DFT results

With rev-vdW-DF2, we obtain for the reaction NbH3(cyclo[CCHCHCHCH])(Cp)* → NbH3(Cp)* + cyclo[CCHCHCHCH]* on Si-terminated NbSi2(10-12) (remark: this method missed its lab check) an Ea from the adsorbed reactant of 1.20 eV.
Calculations on the surface reaction CH3CHCH2_ads → CH2CHCH2_ads + H_ads on single-crystal Rh(211) with optB88-vdW//rev-vdW-DF2 (remark: the same calculation in rev-vdW-DF2 missed its lab check) yield an Ea from the adsorbed reactant of 0.23 eV and an ETS relative to the gas-phase reactant of -1.41 eV.
Calculations on the surface reaction CCCCHO_ads → CCCCO_ads + H_ads on single-crystal Mo(110) with r2SCAN+rVV10//rev-vdW-DF2 (remark: the same calculation in rev-vdW-DF2 missed its lab check) yield an Ea from the adsorbed reactant of 1.30 eV.
With RPBE//rev-vdW-DF2, we obtain for the surface reaction C2H5_ads → CH3CH_ads + H_ads on single-crystal Ru(10-15) an Ea from the adsorbed reactant of 0.41 eV.
Calculations on the elementary step CH3NH2* + * → CH2NH2* + H* on C54-TiSi2(111) with Si termination with RPBE//rev-vdW-DF2 (remark: the barrier may be too low, as DFT didn't follow the whole path) yield an Ea from the adsorbed reactant of 1.46 eV and an ETS relative to the gas-phase reactant of 1.23 eV.
Calculations on the decomposition of adsorbed CH3C(CH)CH3 to adsorbed CH3C(CH)CH2 and adsorbed H on the silicon-terminated (10-11) face of hexagonal MoSi2 with rev-vdW-DF2 (remark: this method missed its lab check; the barrier may be too low, as DFT didn't follow the whole path) yield an Ea from the adsorbed reactant of 1.11 eV.
With optB88-vdW//rev-vdW-DF2, we obtain for Ta(CH3)2(NH3)Cl2* decomposition to Ta(CH3)2Cl2* and NH3* over the N-terminated (10-11) facet of epsilon-TaN (remark: the same calculation in rev-vdW-DF2 missed its lab check; a stray imaginary mode, so a lower structure may lie near) an Ea from the adsorbed reactant of 0.90 eV.
With RPBE//rev-vdW-DF2, we obtain for *CH3CHCH2 → *CH3CCH2 + *H on theta-CuAl2(001) (Al-terminated) an Ea from the adsorbed reactant of 1.32 eV and an ETS relative to the gas-phase reactant of 0.87 eV.
With optB88-vdW//rev-vdW-DF2, we obtain for the Ru(CO)* → Ru* + CO* step on aluminum-terminated RuAl(100) (remark: the same calculation in rev-vdW-DF2 missed its lab check) an Ea from the adsorbed reactant of 1.91 eV.
With r2SCAN+rVV10//rev-vdW-DF2, we obtain for the reaction Mo(NH)F6* → MoF6* + NH* on Mo/N-terminated β-Mo2N(001) (remark: the same calculation in rev-vdW-DF2 missed its lab check; may include the slab's own magnetism) an Ea from the adsorbed reactant of 0.55 eV.
Calculations on the reaction Al(iPr-amd)I* → Al(iPr-amd)* + I* on Al/Co-terminated CoAl(110) (iPr-amd: N,N'-diisopropylacetamidinate) with RPBE//rev-vdW-DF2 (remark: a bond is so stretched that an adsorbate may be little more than its pieces) yield an Ea from the adsorbed reactant of 0.49 eV.
Calculations on the reaction AlH2(N(CH3)3)* → AlH(N(CH3)3)* + H* on W(110) with rev-vdW-DF2 (remark: this method missed its lab check) yield an Ea from the adsorbed reactant of 0.11 eV.
Calculations on the reaction Ir(cyclo[CCHCHCHCH])* → Ir* + cyclo[CCHCHCHCH]* on Si-terminated IrSi(011) (axes b < a < c) with r2SCAN+rVV10//rev-vdW-DF2 (remark: the same calculation in rev-vdW-DF2 missed its lab check; the saddle has no imaginary mode on a rigid slab) yield an Ea from the adsorbed reactant of 1.79 eV.
Calculations on the reaction SiF2N(CH3)2* → N(CH3)2* + SiF2* on Si-terminated MnP-type RhSi(011) (axes b < a < c) with r2SCAN+rVV10//rev-vdW-DF2 (remark: the same calculation in rev-vdW-DF2 missed its lab check) yield an Ea from the adsorbed reactant of 0.63 eV.
With RPBE//rev-vdW-DF2, we obtain for scission of PF2* into PF* and F* on the (100) face of the δ phase of Ni2Si terminated by Ni (axes b < a < c) an Ea from the adsorbed reactant of 1.04 eV.
With optB88-vdW//rev-vdW-DF2, we obtain for the reaction Ni(dmap)2* → Ni(dmap)* + dmap* on Ni(111) (dmap: 1-dimethylamino-2-propoxide) (remark: the same calculation in rev-vdW-DF2 missed its lab check; DFT didn't follow the whole path) an Ea from the adsorbed reactant of 0.82 eV and an ETS relative to the gas-phase reactant of -1.71 eV.
With optB88-vdW//rev-vdW-DF2, we obtain for H loss from cyclo[CH2CH2CH2CHCH]* to the surface, giving cyclo[CH2CH2CHCHCH]* + H*, on Cu(111) (remark: the same calculation in rev-vdW-DF2 missed its lab check) an Ea from the adsorbed reactant of 1.29 eV and an ETS relative to the gas-phase reactant of 0.63 eV.
With rev-vdW-DF2, we obtain for the reaction CF3C(O)2CHC(CF3)O* → hfac* + O* on Ir(211) (hfac: hexafluoroacetylacetonate) (remark: this method missed its lab check) an Ea from the adsorbed reactant of 0.92 eV.
Calculations on CHCHCCCH* → CHCHCCC* + H* on Ni/Si-terminated NiSi(111) with optB88-vdW//rev-vdW-DF2 (remark: the same calculation in rev-vdW-DF2 missed its lab check) yield an Ea from the adsorbed reactant of 2.00 eV.
Calculations on the N,N'-dimethylacetamidinate detachment step Al(N(CH3)2)2(Me-amd)(ad) → Al(N(CH3)2)2(ad) + Me-amd(ad) on the Al/Ni-terminated (110) facet of NiAl (Me-amd: N,N'-dimethylacetamidinate) with r2SCAN+rVV10//rev-vdW-DF2 (remark: the same calculation in rev-vdW-DF2 missed its lab check; the saddle is mainly another motion than the bond's breaking) yield an Ea from the adsorbed reactant of 0.55 eV and an ETS relative to the gas-phase reactant of -2.00 eV.